First-principles data

Fe4 Ge4 Nb4 Ta1 (I4/m, no. 87), (210) slab | r2SCAN | surface energy per unit area 2.30 J m-2
Fe6 Mo1 Ta2 (P-6m2, no. 187) | r2SCAN | E$_{form}$ -0.02 eV per atom
Al1 Cu1 S1 Se1 (Pna2$_1$, no. 33), light: 405, lifetime: 1, gap: HSE06, bands: semilocal | a photovoltaic cell's simulation (drift-diffusion, with HSE06's gap and AMSET on r²SCAN's bands) | monochromatic cell efficiency η at 405 nm 61.3 % | open-circuit voltage (V$_{OC}$) at a laser wavelength of 405 nm 2.31 V | short-circuit current per unit incident power under 405 nm laser illumination 307 mA/W | fill factor (FF) under a 405 nm laser 86 %
MgHfAl (P-31m) | r2SCAN | E$_{form}$ -0.26 eV per atom